r²SCAN gives Sc₂VAlN (#123) a density of states within about 0.2 eV of the Fermi energy of 0.501 states/eV per atom, a spin polarization near the Fermi level of -12.65 %, a maximum spin magnetic moment on a single atom of 1.348 μB, a free-carrier plasma energy averaged over all directions of 3.272 eV, a basal-plane Drude plasma energy ħω_p of 3.013 eV and an intraband plasma energy for polarisation parallel to the c axis of 3.738 eV. GGA-PBEsol gives SrAu₂Al₃ (#191) a lowest zone-centre optic mode frequency (negative when imaginary) of 82.81 cm-1. r²SCAN gives Mo3WO12 (P1) (-3% biaxial strain in the (001) plane) a static dielectric constant ε0 of 32.7. r2SCAN+D3(BJ)-ATM gives Ca₄As₂ClI (#166) a formation enthalpy of -1.86 eV/atom. DD-r2SCANH predicts that V₂W₂O₁₁ (#166) has a calculated minimum vertical band gap of 1.984 eV. r²SCAN predicts that V3Al (P4/mmm) (-2.4% biaxial strain in the (100) plane) (remark: without LO-TO splitting) has an ω_max(Γ) of 355 cm-1. r²SCAN gives VAu₃ (#123) (on the lattice of NbAu3) an in-plane ρ0 × λ (⊥ c) of 7.708 10⁻¹⁶ Ω m² and a (ρλ)_c of 12.99 10⁻¹⁶ Ω m². GGA-PBEsol gives Mg4NbBiN6 (Cm) a calculated energy gap of 1.32 eV. optPBE-vdW predicts that Ta₈Au (#139) has a volume of 18.3 Å3/atom. HSE06+D3(BJ) gives ScBr₂I (#12) (at 2 GPa) (remark: without LO-TO splitting) an ω_max(Γ) of 290 cm-1. r²SCAN predicts that BaRhSiO₆ (#149) has a magnetic moment per atom of 0.32 μB/atom. r2SCAN+D3(BJ) predicts that LaAlF₆ (#225) (remark: doubtful) has a directionally averaged hole effective mass (harmonic mean) of 5.817 m₀. PET-OMat-S (machine-learned potential) gives VRhGe (#216) a bulk elastic modulus of 167 GPa. HSE gives CsLiSnBr₄Cl₂ (#5) (-1% biaxial strain in the (001) plane) a calculated minimum vertical band gap of 3.473 eV, an energy difference ΔE with respect to the unstrained lattice of 0.515 meV/atom and a mean in-plane normal stress in the tension-positive convention of -0.229 GPa. LDA gives TiIrRuSn (I-4m2) (remark: without LO-TO splitting) an ω_max(Γ) of 246 cm-1. LDA gives ZrGeO4 (Cmmm) (-2.25% biaxial strain in the (010) plane) an energy difference ΔE with respect to the unstrained lattice of 24.91 meV/atom and a mean in-plane normal stress in the tension-positive convention of -16.99 GPa.